rSCAN gives cubic Ga<sub>4</sub>NSb<sub>3</sub> [P-43m] (remark: doubtful: it includes the strain energy of another functional's geometry) a mixing energy relative to GaSb and GaN in the F-43m structure of 337.2 meV per atom.